{"formula": "ordered In0.2Ga0.2Al0.6P", "sg": "R3m", "xc": "AK13", "conduction-band effective mass [m0]": 0.26}
{"formula": "Pd3MgO6", "sg": "Cmmm", "xc": "DFT (r2SCAN)", "conduction-band effective mass [m0]": 1.36}
{"formula": "NaPdO6Br", "sg": "P312", "xc": "DFT (r2SCAN)", "conduction-band effective mass [m0]": 1.98}
{"formula": "Ag2AlGaO4", "sg": "P-6m2", "case": "2 + 2 superlattice", "xc": "DFT (PBEsol)", "conduction-band effective mass [m0]": 0.45}
{"formula": "SnSeS4", "sg": "P2/m", "xc": "BEEF-vdW", "remark": "doubtful", "conduction-band effective mass [m0]": 0.49}
{"formula": "K2NaRhF6", "sg": "Fm-3m", "xc": "DFT (PBEsol)", "conduction-band effective mass [m0]": 1.82}
{"formula": "YTeI", "sg": "P4/nmm", "xc": "DFT (r2SCAN)", "conduction-band effective mass [m0]": 0.47}
{"formula": "LiTaPtZn", "sg": "F-43m", "xc": "DFT-LDA", "conduction-band effective mass [m0]": 0.32}
{"formula": "Rb3AuI2", "sg": "Immm", "xc": "HSE03", "conduction-band effective mass [m0]": 0.71}
{"formula": "Al6P5Sb", "sg": "P3m1", "xc": "DFT (r2SCAN)", "conduction-band effective mass [m0]": 0.35}
{"formula": "Cu2ZnGeSeS2Te", "sg": "Cm", "xc": "DFT (r2SCAN)", "remark": "doubtful: the gap is so narrow that the bands may be inverted", "conduction-band effective mass [m0]": 0.09}
{"formula": "LuSbCl6", "sg": "C2", "xc": "r2SCAN+D3(BJ)", "conduction-band effective mass [m0]": 3.33}
{"formula": "Mg2Pb2PAs3", "sg": "C2", "xc": "DFT (r2SCAN)", "conduction-band effective mass [m0]": 0.04}
{"formula": "ordered Ga0.5Al0.5P0.25Sb0.75", "sg": "Fmm2", "xc": "MS1", "conduction-band effective mass [m0]": 0.14}
{"formula": "ScBi2AsSe4Te2", "sg": "Cm", "xc": "rVV10", "conduction-band effective mass [m0]": 0.29}
{"formula": "MgZnSi2Sb2P2", "sg": "C2", "xc": "DFT (r2SCAN)", "conduction-band effective mass [m0]": 0.21}